| compound | space group | system | functional | shortest Cd-S distance (among the unstrained crystal's neighbours, at the highest stress) [Å] | longest Cd-S distance (among the unstrained crystal's neighbours, at the highest stress) [Å] |
|---|---|---|---|---|---|
| CdS | F-43m, no. 216 | in tension along [111], other stresses relaxed | r2SCAN | 2.57 | 2.84 |